Calculated properties

An O atom (bonded to 1 In and 3 Zn; 2.42 Å from the defect) at an O vacancy (charge 0; the missing O was bonded to 2 In and 1 Zn; nearest metals In at 1.8 Å, In at 1.8 Å, Zn at 2.9 Å, Zn at 3.4 Å and Ga at 3.6 Å) in amorphous InGaZnO4 was studied in r2SCAN meta-GGA (remark: such values missed their lab check; a learned potential made the glass; the sign means little, as η is near 1), where its ¹⁷O QCC (C_Q) equals -2.54 MHz and its asymmetry ηQ of the quadrupole coupling tensor equals 0.98.